[DFT-r2SCAN] LiPF₆ (110) surface (#225), 12.9 Å film: VBM depth below vacuum = 9.68 eV
[GLLB-SC] CdMg₂S₂Se (#8): hole effective mass (harmonic mean over directions) = 0.516 mₑ